First-principles data

- YPdAs (F-43m): GW (G₀W₀@HSE06) calculated VBM–CBM gap 0.75 eV
- AlNb2W3 (P2/m): HSEsol calculated VBM–CBM gap 0.00 eV